SnO2 (P42/mnm) with Sb on 3.12% of the Sn sites (8.6×10²⁰ cm⁻³), periodic array of neutral dopants, at the undoped r2SCAN lattice, no spin-orbit coupling
functional: TASK on r2SCAN geometries
remark: not checked against measurements
dopant scattering potential for electrons (rms matrix element times cell volume, between states 0.66 Å⁻¹ apart and 1.28 eV from the band edge): 140 eV Å³

ZnO:Mo (P63mc, [Mo] = 1.2×10²¹ cm⁻³, 2.78% of Zn sites), periodic array of neutral dopants, at the undoped r2SCAN lattice, site symmetry 3m, no spin-orbit coupling
functional: LAK on r2SCAN geometries
remark: not checked against measurements
dopant scattering potential for electrons (rms matrix element times cell volume, between states 0.60 Å⁻¹ apart and 1.05 eV from the band edge): 16 eV Å³